- amorphous phase of In-Ga-Zn-O with 3:1:2 cation stoichiometry, Ga atom (bonded to 5 O; 3.88 Å from the defect) at interstitial H (charge +1; as a hydroxyl; nearest metals Zn at 2.4 Å, In at 2.7 Å, In at 2.7 Å, In at 2.7 Å and Ga at 3.4 Å): LAK on r2SCAN geometries (remark: such values missed their lab check; a learned potential made the glass) quadrupole coupling C_Q of ⁷¹Ga -15.0 MHz
- InGaZnO4 in the amorphous phase, Ga atom (bonded to 4 O at 1.79 to 1.89 Å), quenched structure 1, no defects: HSE06 on r2SCAN geometries (remark: such values missed their lab check; a learned potential made the glass) quadrupole coupling C_Q of ⁷¹Ga 17.1 MHz
- amorphous In-Ga oxide (In:Ga = 1:1), Ga atom (neighbours O at 1.81, 1.82 and 1.86 Å; H at 1.58 Å; nearest metal Ga at 2.88 Å; 1.58 Å from the defect) at an O vacancy holding one H (charge -1; as H on metal; the missing O was bonded to 3 In and 1 Ga; nearest metals In at 2.0 Å, Ga at 2.1 Å, In at 2.2 Å, In at 2.4 Å and Ga at 3.2 Å): HSE06 on r2SCAN geometries (remark: such values missed their lab check; a learned potential made the glass; it may ionize in a larger cell; metals trap two of the electrons, and in HSE06 such forms are almost never as stable as charge +1) quadrupole coupling C_Q of ⁷¹Ga -8.9 MHz, field-gradient asymmetry η 0.47
- amorphous In-Ga-Zn oxide (In:Ga:Zn = 1:3:6), Ga atom (bonded to 4 O; 3.85 Å from the defect) at an O vacancy holding one H (charge -1; as H on metal; the missing O was bonded to 2 In, 1 Ga and 1 Zn; nearest metals In at 2.0 Å, Zn at 2.0 Å, Ga at 2.5 Å, In at 2.6 Å and Zn at 3.1 Å): HSE06 on r2SCAN geometries (remark: such values missed their lab check; a learned potential made the glass; the structure isn't a minimum in HSE06; metals trap two of the electrons, and in HSE06 such forms are almost never as stable as charge +1; includes a lasting rearrangement of the glass) quadrupole coupling C_Q of ⁷¹Ga 17.9 MHz
- amorphous In-Ga-Zn oxide (In:Ga:Zn = 5:1:6), Ga atom (bonded to 4 O at 1.82 to 1.93 Å), defect-free, quenched sample 1: r2SCAN with semicore states (remark: such values missed their lab check; a learned potential made the glass) quadrupole coupling C_Q of ⁷¹Ga 19.4 MHz
- amorphous In-Ga-O with In:Ga = 3:1, Ga atom (bonded to 4 O; to 5 O without the defect; 2.23 Å from the defect) at an O vacancy holding two H (charge +2; as one H on metal and a hydroxyl; the missing O was bonded to 2 In and 2 Ga; nearest metals Ga at 2.0 Å, In at 2.2 Å, Ga at 2.2 Å, In at 2.7 Å and Ga at 3.4 Å): HSE06 on r2SCAN geometries (remark: such values missed their lab check; a learned potential made the glass) quadrupole coupling C_Q of ⁷¹Ga 37.2 MHz
- Ga2O3 in the amorphous phase, Ga atom (bonded to 4 O; 3.84 Å from the defect) at an O vacancy holding one H (charge -1; as H on metal; the missing O was bonded to 3 Ga; nearest metals Ga at 1.8 Å, Ga at 1.9 Å, Ga at 2.4 Å, Ga at 3.3 Å and Ga at 3.6 Å): HSE06 on r2SCAN geometries (remark: such values missed their lab check; a learned potential made the glass; metals trap two of the electrons, and in HSE06 such forms are almost never as stable as charge +1) quadrupole coupling C_Q of ⁷¹Ga 9.4 MHz
- amorphous Ga-Zn oxide (Ga:Zn = 2:1), Ga atom (bonded to 4 O; 2.96 Å from the defect) at an O vacancy holding one H (charge +1; as H on metal; the missing O was bonded to 3 Ga; nearest metals Ga at 1.9 Å, Ga at 2.4 Å, Ga at 2.6 Å, Ga at 3.0 Å and Zn at 3.3 Å): LAK on r2SCAN geometries (remark: such values missed their lab check; a learned potential made the glass; includes a lasting rearrangement of the glass) quadrupole coupling C_Q of ⁷¹Ga 19.8 MHz
- amorphous Ga-Zn-O with Ga:Zn = 5:1, Ga atom (bonded to 5 O at 1.88 to 1.95 Å), quenched structure 2, no defects: HSE06 on r2SCAN geometries (remark: such values missed their lab check; a learned potential made the glass) quadrupole coupling C_Q of ⁷¹Ga 18.2 MHz
- amorphous phase of In-Ga-Zn-O with 2:3:1 cation stoichiometry, Ga atom (bonded to 4 O; 3.87 Å from the defect) at interstitial H (charge -1; as H on metal; nearest metals In at 1.8 Å, Ga at 1.8 Å, Zn at 2.8 Å, Ga at 3.0 Å and In at 3.1 Å): LAK on r2SCAN geometries (remark: such values missed their lab check; a learned potential made the glass; usually not the lowest form at this charge) quadrupole coupling C_Q of ⁷¹Ga 6.2 MHz
- amorphous In-Ga-O with In:Ga = 1:5, Ga atom (bonded to 5 O; 2.50 Å from the defect) at interstitial H (charge -1; as a hydroxyl; nearest metals Ga at 2.5 Å, Ga at 2.5 Å, Ga at 2.7 Å, Ga at 3.0 Å and Ga at 3.1 Å): LAK on r2SCAN geometries (remark: such values missed their lab check; a learned potential made the glass; metals trap two of the electrons, and in HSE06 such forms are almost never as stable as charge +1; includes a lasting rearrangement of the glass) quadrupole coupling C_Q of ⁷¹Ga 19.2 MHz
- amorphous phase of In-Ga-Zn-O with 4:2:3 cation stoichiometry, Ga atom (bonded to 5 O at 1.89 to 2.10 Å), quenched structure 5, no defects: r2SCAN with semicore states (remark: such values missed their lab check; a learned potential made the glass; the sign means little, as η is near 1) quadrupole coupling C_Q of ⁷¹Ga 9.8 MHz
- amorphous In-Ga-Zn oxide (In:Ga:Zn = 1:3:2), Ga atom (bonded to 4 O; 3.24 Å from the defect) at an O vacancy holding one H (charge -1; as H on metal; the missing O was bonded to 1 In, 1 Ga and 1 Zn; nearest metals Zn at 1.5 Å, Ga at 1.6 Å, In at 2.4 Å, Ga at 3.1 Å and Zn at 3.3 Å): HSE06 on r2SCAN geometries (remark: such values missed their lab check; a learned potential made the glass; the structure isn't a minimum in HSE06; metals trap two of the electrons, and in HSE06 such forms are almost never as stable as charge +1) quadrupole coupling C_Q of ⁷¹Ga -20.7 MHz
- amorphous phase of In-Ga-Zn-O with 1:2:1 cation stoichiometry, Ga atom (bonded to 5 O; to 4 O without the defect; 3.86 Å from the defect) at an O vacancy holding one H (charge +1; as H on metal; the missing O was bonded to 3 Ga; nearest metals Ga at 1.7 Å, Ga at 2.7 Å, Zn at 3.2 Å, Ga at 3.3 Å and Zn at 3.5 Å): r2SCAN (remark: such values missed their lab check; a learned potential made the glass) quadrupole coupling C_Q of ⁷¹Ga 13.7 MHz, field-gradient asymmetry η 0.88
- amorphous In-Ga-Zn oxide (In:Ga:Zn = 1:1:4), Ga atom (with a share of the trapped electrons; neighbours O at 1.83, 1.90 and 1.95 Å; nearest metal Zn at 2.44 Å; 2.75 Å from the defect) at an O vacancy holding one H (charge -1; as H on metal; the missing O was bonded to 2 Ga and 1 Zn; nearest metals Ga at 1.8 Å, Zn at 1.9 Å, Ga at 2.7 Å, Ga at 3.1 Å and Ga at 3.4 Å): HSE06 on r2SCAN geometries (remark: such values missed their lab check; a learned potential made the glass; it may ionize in a larger cell; metals trap two of the electrons, and in HSE06 such forms are almost never as stable as charge +1) quadrupole coupling C_Q of ⁷¹Ga -19.7 MHz, field-gradient asymmetry η 0.53
- amorphous phase of In-Ga-Zn-O with 2:1:1 cation stoichiometry, Ga atom (bonded to 4 O; 3.65 Å from the defect) at an O vacancy (charge 0; the missing O was bonded to 1 In, 1 Ga and 1 Zn; nearest metals Ga at 1.5 Å, In at 1.7 Å, Zn at 2.0 Å, Ga at 3.1 Å and Zn at 3.5 Å): LAK on r2SCAN geometries (remark: such values missed their lab check; a learned potential made the glass) quadrupole coupling C_Q of ⁷¹Ga 8.3 MHz
- amorphous phase of In-Ga-Zn-O with 2:2:1 cation stoichiometry, Ga atom (bonded to 4 O at 1.82 to 1.87 Å) (the lower in coupling of 2 such), quenched structure 8, no defects: HSE06 on r2SCAN geometries (remark: such values missed their lab check; a learned potential made the glass) quadrupole coupling C_Q of ⁷¹Ga 17.9 MHz
- amorphous In-Ga-Zn oxide (In:Ga:Zn = 3:1:1), Ga atom (bonded to 5 O at 1.85 to 1.99 Å), defect-free, quenched sample 2: LAK on r2SCAN geometries (remark: such values missed their lab check; a learned potential made the glass; the sign means little, as η is near 1) quadrupole coupling C_Q of ⁷¹Ga -14.7 MHz